{"formula": "pristine TiN (100) facet", "case": "surface Ti atom (bonded to 5 N, and to Si of the adsorbate; level with the adsorbate-free surface's top heavy atom) beside reacted SiMe2Cl2 (split into C2H6ClSi (on Ti) and Cl (on Ti)), coverage 0.86 per nm²", "xc": "r2SCAN on r2SCAN+rVV10 geometries", "remark": "other products may be lower", "ground-state partial charge on Ti from Bader analysis [e]": 1.79, "Bader charge of Ti with the core hole (hole charge included) [e]": 1.41}